{"formula": "monoclinic Mg2 N3 Ta1", "sg": "C2/c", "xc": "r2SCAN", "average ħω_LO [meV]": 75}
{"formula": "rhombohedral Ge1 O6 Sc2 Zn1", "sg": "R3", "xc": "r2SCAN", "average ħω_LO [meV]": 76}
{"formula": "tetragonal Cd1 Se4 Zn3", "sg": "P4̄m2", "xc": "r2SCAN+rVV10 and r2SCAN", "average ħω_LO [meV]": 29}
{"formula": "monoclinic Be1 S2 Zn1", "sg": "Cm", "xc": "r2SCAN", "average ħω_LO [meV]": 54}
{"formula": "orthorhombic Cd2 Hg1 S2 Se1", "sg": "Cmc2₁", "xc": "r2SCAN+rVV10 and r2SCAN", "average ħω_LO [meV]": 25}
{"formula": "rhombohedral Al1 Mg1 O4 Sc1", "sg": "R3m", "xc": "r2SCAN", "average ħω_LO [meV]": 84}
{"formula": "cubic Mg4 N12 P6 Te1", "sg": "I4̄3m", "xc": "r2SCAN", "average ħω_LO [meV]": 91}
{"formula": "tetragonal Ag2 Ba2 F2 Se1 Te1", "sg": "P4mm", "xc": "r2SCAN", "average ħω_LO [meV]": 24}
{"formula": "olivine-type Li₂ZnI₄", "xc": "r2SCAN+rVV10 and r2SCAN", "average ħω_LO [meV]": 30}
{"formula": "orthorhombic Ga2 O4 Sn1", "sg": "Ama2", "xc": "r2SCAN", "average ħω_LO [meV]": 42}
{"formula": "tetragonal Ba1 Te2", "sg": "I4/mcm", "xc": "r2SCAN+rVV10 and r2SCAN", "average ħω_LO [meV]": 15}
{"formula": "Ca5Ga2As6", "sg": "Pbam", "xc": "r2SCAN", "average ħω_LO [meV]": 28}